## Hf$_{4}$Ir$_{3}$Cu (I4/mmm, #139), Ag incorporated on the Ir sublattice (8-fold site), 1 of 12 replaced
SOGGA results
near-Fermi-level density of states (DOS, window half-width ≈ 0.4 eV): 0.631 states/eV per atom